BaLa3Ni2O8 in Amm2 by r2SCAN+U => mass density 6.95 g cm⁻³
Ca2Zn3Si in Fmmm by r2SCAN meta-GGA => mass density 4.07 g cm⁻³
Sm3CoGaS7 in P63 by r2SCAN meta-GGA => mass density 5.23 g cm⁻³
Ti3Ni2Cu in Cmmm by r2SCAN meta-GGA => mass density 6.54 g cm⁻³
Bi2MgCrO6 in P-1 by r2SCAN+U => mass density 8.35 g cm⁻³
K2BaCu(NO2)6 in Fmmm by r2SCAN meta-GGA => mass density 2.91 g cm⁻³; vs measured: density = 2.871 g/cm³ (orthorhombic, single crystal, measured density)
UFe2Zn20 in Fd-3m by r2SCAN meta-GGA => mass density 8.09 g cm⁻³
Ba2Pd3In4Sn in P-4m2 by r2SCAN meta-GGA => mass density 7.54 g cm⁻³
FeIrO4 in P2/c by r2SCAN+U => mass density 8.27 g cm⁻³
AgHgVO4 in C2 by r2SCAN meta-GGA => mass density 7.08 g cm⁻³
YVOSe2 in C2/m by r2SCAN meta-GGA => mass density 5.78 g cm⁻³
Ba2BiAt in R-3m by r2SCAN+rVV10 => mass density 6.06 g cm⁻³
Ag3Sb4F24 in I-43d by r2SCAN meta-GGA => mass density 4.47 g cm⁻³
CoBr2·2H2O in C2/m by r2SCAN+U+rVV10 => mass density 3.48 g cm⁻³; vs measured: density = 3.388 g/cm³ (single crystal, 298 K, X-ray density, X-ray Weissenberg)
Zr2CoCu in Amm2 by r2SCAN meta-GGA (remark: elastically unstable) => mass density 7.44 g cm⁻³
La12MgCo6 in Im-3 by r2SCAN meta-GGA => mass density 6.32 g cm⁻³
ZnCr5Se8 in F-43m by r2SCAN meta-GGA (remark: elastically unstable) => mass density 5.38 g cm⁻³
UPtSn in F-43m by r2SCAN meta-GGA => mass density 12.4 g cm⁻³
TbPt2Si2 in I4/mmm by r2SCAN meta-GGA (remark: elastically unstable) => mass density 11.7 g cm⁻³
SrMo(BO3)2 in R-3 by r2SCAN+U => mass density 4.25 g cm⁻³
Ca4PdIn in C2/c by r2SCAN meta-GGA (remark: elastically unstable) => mass density 3.46 g cm⁻³
Ni8Bi8SI in P4 by r2SCAN meta-GGA (remark: elastically unstable) => mass density 9.23 g cm⁻³
Co(SCN)2 in C2/m by r2SCAN+rVV10 => mass density 2.77 g cm⁻³; vs measured: density = 1.955 g/cm³
Pd2Cu3Au in P4/mmm by r2SCAN meta-GGA (remark: elastically unstable) => mass density 12.2 g cm⁻³
Sr2La2Cr3MoO12 in C2/m by r2SCAN+U => mass density 6.25 g cm⁻³
BaAgSn2 in Cmcm by r2SCAN meta-GGA => mass density 6.71 g cm⁻³
La3Y2Se6 in R-3m by r2SCAN+rVV10 (remark: metallic, and in good metals electrons carry most of the heat) => mass density 5.70 g cm⁻³, inverse volume compressibility 41.8 GPa, Debye temperature TD 194 K, glass limit of κ_lat 0.42 W/(m·K)
Pt6Al2B in Fm-3m by r2SCAN meta-GGA (remark: elastically unstable) => mass density 15.8 g cm⁻³
TlAlCl4 in Pnma by r2SCAN+rVV10 => mass density 3.67 g cm⁻³
Bi2IrO6 in P42/mnm by r2SCAN meta-GGA => mass density 9.25 g cm⁻³
SrW8O24 in I-42m by r2SCAN+U => mass density 7.19 g cm⁻³
ordered Ba0.2Sr0.1Ca0.7 in Cmmm by r2SCAN meta-GGA => mass density 2.15 g cm⁻³